Simulation summary

## 2H-WSe2
r2SCAN+rVV10 results
ΔE_f: -0.61 eV/atom
observed: formation enthalpy -190.2 kJ/mol (298.15 K, third-law evaluation of vapour pressures at 1173-1423 K, uncertainty 10 kJ/mol, Knudsen effusion)

## Pb2CdMn2Se3Br4 (C2/m)
r2SCAN+U+rVV10 results
ΔE_f: -0.94 eV/atom

## TlBaPbBiAsF5 (R3m)
rev-vdW-DF2 results
ΔE_f: -2.25 eV/atom

## PbPtSe3 (R-3)
r2SCAN+rVV10 results
ΔE_f: -0.36 eV/atom

## LuHfIr6Te4 (P-3m1)
r2SCAN+D4 results
ΔE_f: -0.07 eV/atom

## Cu2GeO3 (Pnma)
DFT (r2SCAN) results
ΔE_f: -1.06 eV/atom

## ZnBe26O27 (F-43m)
DFT (r2SCAN) results
ΔE_f: -2.90 eV/atom

## Ge2TeI2 (R-3m)
r2SCAN+D4 results
ΔE_f: -0.17 eV/atom

## Al3Ti4Ta2NbO20 (Cm)
DFT (r2SCAN) results
ΔE_f: -3.20 eV/atom

## BaTh2GeNb2O12 (C2/c)
DFT (r2SCAN) results
ΔE_f: -3.22 eV/atom

## Ti4Nb3C2N5 (R-3m)
DFT (r2SCAN) results
ΔE_f: -1.44 eV/atom

## LaPrTe2 (R-3m)
r2SCAN+rVV10 results
ΔE_f: -1.78 eV/atom